Simulation summary

At the r2SCAN+U level, the neutral point defect Va_O in V₂SiO₅ (space group Fddd) (Wyckoff position 32h (0.0, 0.0, 0.3), in the O-rich limit) shows a formation energy of 6.02 eV. According to DFT (r2SCAN), the neutral point defect Va_As in skutterudite IrAs₃ (As-rich) has a formation energy of 3.38 eV. According to DFT (r2SCAN), the neutral point defect Va_As in Cr₄As₃ (space group Cm) (Wyckoff 2a, (x, y, z) = (0.64, 0, 0.48), As-rich chemical potentials) has a formation energy of 2.26 eV. According to r2SCAN+rVV10, the neutral point defect Va_S in patrónite (VS₄) (at (0.22, 0.2, 0.74), Wyckoff 8f, μ_S at the S-rich limit) has a formation energy of 0.73 eV. At the DFT (r2SCAN) level, the neutral point defect Va_Si in ordered Cd₀.₅Zn₀.₅SiAs₂ (space group I-4) (Wyck. 2d, frac. coords [0, 0.5, 0.75], Si-rich regime) (remark: ends as another defect, in which one As atom has moved into the empty site) shows a formation energy of 2.23 eV. According to DFT (r2SCAN), the neutral point defect Va_Co in Cr23C6-type Co₂₃B₆ (Wyckoff 4a, (x, y, z) = (0, 0, 0), Co-rich chemical potentials) has a formation energy of 0.85 eV. At the r2SCAN+rVV10 level, the neutral point defect Va_S in HfS₂ (space group R-3m) (6c site (0, 0, 0.21), under S-rich conditions) shows a formation energy of 4.05 eV. At the DFT (r2SCAN) level, a neutral Zn vacancy in HgZn2S3 (space group Fdd2) (site 8a at 0 0 1.0, Zn-rich) shows a formation energy of 3.81 eV. According to DFT (r2SCAN), a neutral Cs vacancy in CsAlF4 (space group P-62m) (Cs-rich) has a formation energy of 7.48 eV. According to r2SCAN+U, the neutral point defect Va_O in V₃O₇ (space group C2/c) (at (0.1, 0.24, 0.59), Wyckoff 8f, μ_O at the O-rich limit) has a formation energy of 2.22 eV. According to DFT (r2SCAN), a neutral Li vacancy in LiSr3IrO6 (space group C2/c) (Li-rich) has a formation energy of 3.16 eV. According to DFT (r2SCAN), the neutral point defect Va_Cu in Gd₃CuO₆ (space group P-1) (Cu-rich) has a formation energy of 4.45 eV. According to DFT (r2SCAN), the neutral point defect Va_Mg in ordered Mg₀.₅Zn₀.₅S (space group P-4m2) (Mg-rich) has a formation energy of 6.06 eV. At the DFT (r2SCAN) level, the neutral point defect Va_Mg in Mg₄Pt₁₅Sb (space group P4/mmm) (at (0, 0, 0.4), Wyckoff 2g, in the Mg-rich regime) shows a formation energy of 3.31 eV. According to DFT (r2SCAN), the neutral point defect Va_Pr in PrNiIn₄ (space group Cmcm) (Pr-rich) has a formation energy of 2.76 eV. At the DFT (r2SCAN) level, the neutral point defect Va_In in Ca₁₉In₈N₇ (space group Fm-3m) (In-rich) shows a formation energy of 2.29 eV. At the r2SCAN+rVV10 level, a neutral S vacancy in 1T-ZrS2 (space group P-3m1) (S-rich) shows a formation energy of 3.59 eV. At the r2SCAN+rVV10 level, the neutral point defect Va_O in β-TeO₂ (8c site (0.14, 0.17, 0.97), under O-rich conditions) shows a formation energy of 2.73 eV. According to DFT (r2SCAN), the neutral point defect Va_Mn in MnFe₂Ge₃ (space group Cmmm) (Mn-rich) has a formation energy of 1.03 eV. According to DFT (r2SCAN), a neutral Hg vacancy in Hg2GeSiP4 (space group I-4) (site 2c at 0 0.5 0.25, Hg-rich) has a formation energy of 1.74 eV. At the r2SCAN+rVV10 level, a neutral H vacancy in CaB2O(OH)6·2H2O (space group P-1) (site 2i at 0.4 0.42 0.45, H-rich) shows a formation energy of 2.95 eV. At the DFT (r2SCAN) level, the neutral point defect Va_Ga in LaMgGa (space group P-62m) (Wyckoff 1a, (x, y, z) = (0, 0, 0), Ga-rich chemical potentials) shows a formation energy of 2.45 eV. According to DFT (r2SCAN), the neutral point defect Va_Se in Nb₂O₂(Se₂O₅)(SeO₃)₂ (space group Pc) (Wyckoff 2a, (x, y, z) = (0.67, 0.07, 0.78), Se-rich chemical potentials) has a formation energy of 3.40 eV. According to DFT (r2SCAN), the neutral point defect Va_Ca in Ca₂RuO₄ (space group Pbca) (Ca-rich) has a formation energy of 6.12 eV. According to DFT (r2SCAN), the neutral point defect Va_Zr in Zr₂CuSi₄ (space group Cmcm) (4c site (0, 0.05, 0.25), under Zr-rich conditions) has a formation energy of 4.39 eV. According to DFT (r2SCAN), a neutral Ti vacancy in MoSi2-type Ti2Pd (space group I4/mmm) (Ti-rich) (remark: ends as Pd on Ti's site beside a vacancy of Pd) has a formation energy of 2.42 eV. According to DFT (r2SCAN), the neutral point defect Va_Ni in Mg₃TiNi₂ (space group Fd-3m) (Ni-rich) has a formation energy of 1.89 eV. According to DFT (r2SCAN), a neutral V vacancy in CrB-type VB (space group Cmcm) (V-rich) has a formation energy of 4.91 eV. At the DFT (r2SCAN) level, the neutral point defect Va_Ba in α-BaZn₂As₂ (space group Pnma) (Ba-rich) shows a formation energy of 3.71 eV. At the DFT (r2SCAN) level, a neutral Nb vacancy in MgNb2O6 (space group Pbcn) (Nb-rich) shows a formation energy of 14.11 eV. At the DFT (r2SCAN) level, the neutral point defect Va_Ge in Heusler Co₂MnGe (Ge-rich) (remark: ends as Co on Ge's site beside a vacancy of Co) shows a formation energy of 2.10 eV. According to r2SCAN+rVV10, the neutral point defect Va_Ge in beta-GeSe₂ (space group P2₁/c) (in the germanium-rich limit, 4e position at fractional coordinates 0.17, 0.15, 0.28) has a formation energy of 1.71 eV.